Computed values

Q: What does r²SCAN+rVV10 give for Sn2LaO3I (space group Pmma)?
A: The formation energy from the elements is -2.08 eV per atom.

Task: estimate the r²SCAN result for TmCuSb2 (space group P4/nmm).
Answer: formation energy from the elements -0.63 eV per atom

Q: What does r²SCAN give for BiNi4Sb3 (space group P-6m2)?
A: The formation energy from the elements is -0.18 eV per atom.

Q: What does r²SCAN give for CaBaO2 (space group Pnma)?
A: The formation energy from the elements is -2.93 eV per atom.

Task: estimate the r²SCAN+rVV10 result for TaOI2 (space group C2/m).
Answer: formation energy from the elements -1.47 eV per atom

Q: What does r²SCAN give for W2Ra3O9 (space group P63/mmc)?
A: The formation energy from the elements is -2.86 eV per atom.

Task: estimate the PBE result for Pt3AcGe2 (space group P6/mmm).
Answer: formation energy from the elements -0.69 eV per atom

Task: estimate the r²SCAN result for Pr3ZnPO4 (space group R-3m).
Answer: formation energy from the elements -2.83 eV per atom